Within r²SCAN, an O atom (bonded to 2 In and 1 Ga; 3.40 Å from the defect) at interstitial H (charge +1; as a hydroxyl; nearest metals In at 2.7 Å, In at 2.7 Å, In at 2.8 Å, Ga at 3.0 Å and Ga at 3.4 Å) in amorphous In-Ga oxide (In:Ga = 1:1) (remark: not checked against measurements; a learned potential made the glass; without the cell's charged background, about 0.2 eV higher per unit of positive charge; with the core hole its sign may differ) is found to have an initial-state O 1s core-level binding energy shift relative to the O average in the defect-free film of -0.05 eV and an initial-state O 1s core-level binding energy shift relative to the same atom in the defect-free structure of 0.19 eV.
Within r²SCAN, an O atom (bonded to 2 In, 1 Ga and 1 Zn; 3.79 Å from the defect) at interstitial H (charge +1; as a hydroxyl; nearest metals Zn at 2.4 Å, In at 2.5 Å, Zn at 2.5 Å, Ga at 2.6 Å and Zn at 2.7 Å) in amorphous indium gallium zinc oxide with an atomic ratio of In:Ga:Zn = 3:2:1 (remark: not checked against measurements; a learned potential made the glass; without the cell's charged background, about 0.2 eV higher per unit of positive charge; with the core hole its sign may differ) is found to have an initial-state O 1s core-level binding energy shift relative to the O average in the defect-free film of 0.61 eV and an initial-state O 1s core-level binding energy shift relative to the same atom in the defect-free structure of 0.08 eV.
Within r²SCAN, an O atom (bonded to 3 Ga; 3.60 Å from the defect) at interstitial H (charge +1; as a hydroxyl; nearest metals Zn at 2.3 Å, Ga at 2.6 Å, Ga at 2.6 Å, Zn at 2.6 Å and Zn at 2.7 Å) in Ga-Zn-O in the amorphous phase (Ga:Zn at. ratio 1:1) (remark: not checked against measurements; a learned potential made the glass; without the cell's charged background, about 0.2 eV higher per unit of positive charge; with the core hole its sign may differ) is found to have an initial-state O 1s core-level binding energy shift relative to the O average in the defect-free film of 0.70 eV and an initial-state O 1s core-level binding energy shift relative to the same atom in the defect-free structure of 0.08 eV.
Within r²SCAN, an O atom (bonded to 1 In and 2 Ga; 1.94 Å from the defect) at interstitial H (charge -1; as a hydroxyl; nearest metals Ga at 2.3 Å, In at 2.5 Å, In at 2.5 Å, In at 2.8 Å and Ga at 3.1 Å) in In-Ga-O in the amorphous phase (In:Ga at. ratio 1:2) (remark: not checked against measurements; a learned potential made the glass; metals trap two of the electrons, and in HSE06 such forms are almost never as stable as charge +1; includes a lasting rearrangement of the glass; without the cell's charged background, about 0.2 eV higher per unit of positive charge; with the core hole its sign may differ) is found to have an initial-state O 1s core-level binding energy shift relative to the O average in the defect-free film of -0.14 eV and an initial-state O 1s core-level binding energy shift relative to the same atom in the defect-free structure of 0.04 eV.